Simulation summary

Ta4Co5IrAl6 [Fmm2]
functional: PBEsol
theoretical density: 10.39 g/cm3
avg. NN distance rNN: 2.632 Å
unit cell dimension a: 7.479 Å
b-axis lattice constant: 7.556 Å
lattice parameter c: 15.53 Å
Co–neighbour distance averaged over the 12 closest atoms: 2.677 Å